[learned potential, on a structure that it relaxed and DFT didn't] Ni23B6 (Fm-3m), (100) surface, slab: large: adsorption energy of H2O by a learned potential, on a structure that it relaxed and DFT didn't = -0.66 eV, adsorption energy of NH3 by a learned potential, on a structure that it relaxed and DFT didn't = -1.21 eV, adsorption energy of H2O less that of NH3 by a learned potential, on a structure that it relaxed and DFT didn't = 0.54 eV